The (11-20) face of cesium lithium tin chloride (CsLiSnCl6) (P312, trigonal) (6.5 Å thick film) was studied in r2SCAN meta-GGA, where its γ_surf equals 0.07 J m⁻². The (10-10) surface of PtAg (P-3m1) (9.6 Å film) was studied in PET-OMAD-S (machine-learned potential) (remark: doubtful: the cells may differ in a second way, such as a distortion that only some of them made, so their differences needn't come from the stated change), where its γ_surf equals 1.25 J m⁻². The (100) face of LaRhSn2 intermetallic (Cmcm, orthorhombic) (4.5 Å thick film) was studied in SevenNet-l3i5 (machine-learned potential), where its γ_surf equals 0.65 J m⁻². Within N12, the (11-20) face of PtCu3 intermetallic (R-3m, rhombohedral) (6.6 Å thick film) (remark: doubtful: it includes the strain energy of another functional's geometry) is found to have a γ_surf of 1.81 J m⁻². The (110) face of Mg2NbPd3 intermetallic (P4/mmm, tetragonal) (8.2 Å thick film) was studied in DFT-LDA (remark: doubtful: it includes the strain energy of another functional's geometry), where its γ_surf equals 1.76 J m⁻². The (010) face of calcium zinc silicide (Ca3Zn2Si4) (C2/m, monoclinic) (8.2 Å thick film) was studied in SOGGA (remark: doubtful: it includes the strain energy of another functional's geometry), where its γ_surf equals 1.16 J m⁻². Within HISS, the (110) face of rubidium lithium zinc oxide (RbLiZnO2) (C2/m, monoclinic) (12.7 Å thick film) (remark: doubtful: it includes the strain energy of another functional's geometry) is found to have a γ_surf of 0.88 J m⁻². Within HSE06 hybrid DFT, the (001) face of zirconium tantalum germanide (Zr2TaGe6) (C222, orthorhombic) (6.9 Å thick film) (remark: doubtful: it includes the strain energy of another functional's geometry) is found to have a γ_surf of 1.70 J m⁻². Within DFT (PBEsol), a Sc2La2Sb2P(100) slab (I4/mmm, tetragonal) (9.6 Å thick film) is found to have a γ_surf of 0.85 J m⁻². Within r2SCAN meta-GGA, the (001) face of FeCu8 intermetallic (I4/mmm, tetragonal) (7.1 Å thick film) (remark: not the ground state) is found to have a γ_surf of 1.76 J m⁻². an ordered Ba0.75Ca0.25(110) slab (P4/mmm, tetragonal) (16.9 Å thick film) was studied in HSE06 hybrid DFT (remark: doubtful: it includes the strain energy of another functional's geometry), where its γ_surf equals 0.34 J m⁻². Within r²SCAN+SOC, a Hg2CdSSe2(100) slab (Cmc21, orthorhombic) (6.4 Å thick film) (remark: doubtful: it includes the strain energy of another functional's geometry) is found to have a γ_surf of 0.19 J m⁻². The (100) face of indium aluminum arsenide (InAl2As3) (Pmn21, orthorhombic) (6.2 Å thick film) was studied in DFT (PBEsol), where its γ_surf equals 0.74 J m⁻². Within PET-OMat-S (machine-learned potential), the (10-10) face of ZrRuAl intermetallic (P-62m, hexagonal) (21.0 Å thick film) is found to have a γ_surf of 1.66 J m⁻². The (010) face of V4NiGa intermetallic (Cmmm, orthorhombic) (12.4 Å thick film) was studied in WC (remark: doubtful: it includes the strain energy of another functional's geometry), where its γ_surf equals 3.69 J m⁻². Within HISS, the (100) surface of TaCo3 (I4/mmm) (5.4 Å film) (remark: doubtful: it includes the strain energy of another functional's geometry) is found to have a γ_surf of 1.72 J m⁻².